r²SCAN run on interstitial O in amorphous InGaZnO4 of low density (4.75 g/cm³), mean over sites (remark: a learned potential made the glass; not checked against measurements, and a related check on crystals missed; the RPA puts such levels lower in energy) finished: transition level below conduction band (0/-2) = 0.97 eV